DFT results

formula  system  method  remark  result
surface reaction IrF6(ads) → IrF5(ads) + F(ads) on Al/Ir-terminated IrAl(110) initially covered with CH3 at 6.8 per nm²  surface cell area 1.02 nm²  optB88-vdW//rev-vdW-DF2  the same calculation in rev-vdW-DF2 missed its lab check on clean surfaces' barriers; the saddle has no imaginary mode on a rigid slab; any barrier to entering the layer is left out  energy of the activated complex relative to the reactant in the gas phase -4.07 eV
step Si2Cl6* → SiCl2SiCl3* + Cl* on Cp-precovered CoSi(100) (Co/Si termination, 1.9 Cp nm⁻²)  surface cell area 1.56 nm²  RPBE//rev-vdW-DF2  -  energy of the activated complex relative to the reactant in the gas phase 0.19 eV
bond-breaking step HCHO* → CH2* + oxygen adatom on ruthenium (0001) with a preadsorbed CH3 density of 5.9 nm⁻²  surface cell area 1.02 nm²  RPBE//rev-vdW-DF2  any barrier to entering the layer is left out  energy of the activated complex relative to the reactant in the gas phase 0.47 eV
dissociation of adsorbed SiH3N(CH3)2 into adsorbed N(CH3)2 and SiH3 on the Si-terminated NbSi2(10-12) surface precovered with 13.7 silicon atoms per nm²  surface cell area 1.53 nm²  r2SCAN+rVV10//rev-vdW-DF2  the same calculation in rev-vdW-DF2 missed its lab check on clean surfaces' barriers; the layer has a lower arrangement that the search missed; the surface itself rearranges  energy of the activated complex relative to the reactant in the gas phase -0.56 eV
the reaction Ni(iPr-dad)2* → Ni(iPr-dad)* + iPr-dad* on Ni/Si-terminated NiSi(111) precovered with 3.9 I per nm²  1.54 nm² cell, iPr-dad: 1,4-diisopropyl-1,4-diazabutadiene  RPBE//rev-vdW-DF2  a lower path may have been missed; any barrier to entering the layer is left out  energy of the activated complex relative to the reactant in the gas phase 1.82 eV
reaction Rh(CH2CHCHCH2)(Cp)* → Rh(Cp)* + CH2CHCHCH2* on Rh(100)  -  r2SCAN+rVV10//rev-vdW-DF2  the same calculation in rev-vdW-DF2 missed its lab check; it probably has a faster way to split  energy of the activated complex relative to the reactant in the gas phase -3.95 eV
N2H4* dissociating to NH2NH* + H* on Ir(111) at 2.5 Me-amd/nm²  1.61 nm² cell, Me-amd: N,N'-dimethylacetamidinate  r2SCAN+rVV10//rev-vdW-DF2  the same calculation in rev-vdW-DF2 missed its lab check on clean surfaces' barriers; any barrier to entering the layer is left out  energy of the activated complex relative to the reactant in the gas phase -0.75 eV
decomposition of HCHO* to CH2* + O* on the (110) surface of molybdenum precovered with ethylbenzene at 1.7 molecules per square nanometer  1.75 nm² cell, PhEt: ethylbenzene  r2SCAN+rVV10//rev-vdW-DF2  the same calculation in rev-vdW-DF2 missed its lab check on clean surfaces' barriers; the search may have missed a lower arrangement of the layer; any barrier to entering the layer is left out  energy of the activated complex relative to the reactant in the gas phase -2.19 eV
the reaction Ni(CH2CHCH2)(Cp)* → Ni(CH2CHCH)(Cp)* + H* on Si-terminated NiSi2(111) precovered with 5.2 I per nm²  1.15 nm² cell  rev-vdW-DF2  this method missed its lab check on clean surfaces' barriers; the barrier may be too high, as the path starts above the reactants' lowest state; the barrier may be too low, as DFT didn't follow the whole path; any barrier to entering the layer is left out  energy of the activated complex relative to the reactant in the gas phase -0.14 eV
reaction Sc(Me-amd)Cp2* → Sc(cyclo[CCHCHCHCH])(Me-amd)(Cp)* + H* on Sc/Si-terminated ScSi(010) (axes c < a < b)  Me-amd: N,N'-dimethylacetamidinate  r2SCAN+rVV10//rev-vdW-DF2  the same calculation in rev-vdW-DF2 missed its lab check  energy of the activated complex relative to the reactant in the gas phase -1.68 eV
the reaction Rh(CH2CHCH2)(CO)2* → Rh(CH2CHCH2)(CO)* + CO* on Si-terminated MnP-type RhSi(011) (axes b < a < c) precovered with 12.6 Si per nm²  1.58 nm² cell  r2SCAN+rVV10//rev-vdW-DF2  the same calculation in rev-vdW-DF2 missed its lab check on clean surfaces' barriers; the barrier may be too high, as the path starts above the reactants' lowest state; the search may have missed a lower arrangement of the layer  energy of the activated complex relative to the reactant in the gas phase -1.29 eV
MoI3–I bond-breaking step MoI4* → MoI3* + I* on Si-terminated t-MoSi2(112) with 6.5 CH3 nm⁻² preadsorbed  surface cell area 1.24 nm²  r2SCAN+rVV10//rev-vdW-DF2  the same calculation in rev-vdW-DF2 missed its lab check on clean surfaces' barriers; the layer has a lower arrangement that the search missed; the barrier may be far too high, as the path may not begin at the reactant's lowest pose; the surface itself rearranges; the layer rearranges into a higher form than its reference, and a lower one may exist; close to its periodic image, so may depend on the cell's size; may include a further rebuilding of the surface; getting through the layer probably has a higher barrier  energy of the activated complex relative to the reactant in the gas phase 0.61 eV
the reaction WO2Cl2* → WOCl2* + O* on Si-terminated tetragonal WSi2(112) precovered with 5.6 I per nm²  1.24 nm² cell  RPBE//rev-vdW-DF2  the surface itself rearranges; counts from the reactant's rearranged layer; the top may be too high, as its layer is in a higher form than the reactant's; may include a further rebuilding of the surface  energy of the activated complex relative to the reactant in the gas phase 2.16 eV; change in transition-state energy from the clean surface, with both energies relative to the gas 2.44 eV
Cl loss from adsorbed NiCl2 to give NiCl* and Cl* on the Al/Ni termination of NiAl(110) in the presence of preadsorbed Ni (22.4 atoms nm⁻²)  surface cell area 0.94 nm²  r2SCAN+rVV10//rev-vdW-DF2  the same calculation in rev-vdW-DF2 missed its lab check on clean surfaces' barriers; the saddle has no imaginary mode on a rigid slab; the surface itself rearranges; may include the slab's own magnetism; the program warned about an electronic state; the layer rearranges into a higher form than its reference, and a lower one may exist; the saddle is mainly another motion than the bond's breaking  energy of the activated complex relative to the reactant in the gas phase -3.97 eV; change in transition-state energy from the clean surface, with both energies relative to the gas -1.42 eV
the reaction MoO2Br2* → MoO2Br* + Br* on Si-terminated Mo3Si(110) precovered with 14.8 H per nm²  1.35 nm² cell  optB88-vdW//rev-vdW-DF2  the same calculation in rev-vdW-DF2 missed its lab check on clean surfaces' barriers; the barrier may be too high, as the path starts above the reactants' lowest state; the layer rearranges into a higher form than its reference, and a lower one may exist  energy of the activated complex relative to the reactant in the gas phase -1.42 eV; change in transition-state energy from the clean surface, with both energies relative to the gas 1.44 eV
reaction ScCp3* → Sc(cyclo[CCHCHCHCH])Cp2* + H* on Al/Sc-terminated Al3Sc(111) precovered with 15.3 Al per nm²  surface cell area 2.03 nm²  RPBE//rev-vdW-DF2  the barrier may be too high, as the path starts above the reactants' lowest state; the surface itself rearranges; a lower path, on which other bonds change too, may exist; the barrier may be too low, as DFT didn't follow the whole path  energy of the activated complex relative to the reactant in the gas phase 1.35 eV; change in transition-state energy from the clean surface, with both energies relative to the gas 0.41 eV
elementary step *SiI3OCH(CH3)2 → *SiI2OCH(CH3)2 + *I on the Si/Ti-terminated (131) facet of TiSi2 (C54 structure, a < b < c)  -  r2SCAN+rVV10//rev-vdW-DF2  the same calculation in rev-vdW-DF2 missed its lab check; it probably has a faster way to split; the top lies below the separated reactants or products  energy of the activated complex relative to the reactant in the gas phase -2.81 eV
the reaction Cu(hfac)(cod)* → Cu(hfac)* + cod* on Al-terminated θ-CuAl2(001) precovered with 3.8 CH3 per nm²  1.83 nm² cell, cod: 1,5-cyclooctadiene, hfac: hexafluoroacetylacetonate  RPBE//rev-vdW-DF2  the saddle has no imaginary mode on a rigid slab; the surface itself rearranges; the search may have missed a lower arrangement of the layer; further bonds break past the saddle  energy of the activated complex relative to the reactant in the gas phase 0.54 eV
elementary step TaI5* → TaI4* + I* on Al3Ta(110) (Al termination) with C2H5 pre-adsorbed at 5.0 per nm²  surface cell area 1.4 nm²  RPBE//rev-vdW-DF2  the layer rearranges into a higher form than its reference, and a lower one may exist; any barrier to entering the layer is left out  energy of the activated complex relative to the reactant in the gas phase 1.45 eV
SiH3Cl* → SiH3* + Cl* on CsCl-type RuSi(110), Ru/Si termination, 6.2 CO per nm² precoverage  surface cell area 0.97 nm²  r2SCAN+rVV10//rev-vdW-DF2  the same calculation in rev-vdW-DF2 missed its lab check on clean surfaces' barriers  energy of the activated complex relative to the reactant in the gas phase -0.36 eV; change in transition-state energy from the clean surface, with both energies relative to the gas 0.67 eV
reaction Co(tmeda)Cl2* → Co(tmeda)Cl* + Cl* on Si-terminated CoSi2(111) precovered with 2.7 N(CH3)2 per nm²  1.49 nm² cell, tmeda: tetramethylethylenediamine  RPBE//rev-vdW-DF2  only an estimate, as no saddle converged  energy of the activated complex relative to the reactant in the gas phase 1.09 eV